* LaPtSi (space group I4<sub>1</sub>md, #109): r²SCAN K<sub>0</sub> 115 GPa
* NiRhZn (space group P-3m1, #164): r²SCAN enthalpy of formation -0.22 eV atom⁻¹